{"formula": "monoclinic zirconium(IV) oxide", "sg": "P21/c, #14", "case": "Tc replacing Zr (Tc(Zr)), net spin 2 μB at charge -3 and 1 μB at charge -4, in a metastable form at charge -4", "xc": "DFT-r2SCAN", "remark": "one charge is never the lowest (negative U); the spin is unsure; one charge would lose its carrier to a band; this method missed its lab check", "transition level above valence band (-3/-4) [eV]": 4.47, "transition level below conduction band (-3/-4) [eV]": -0.31}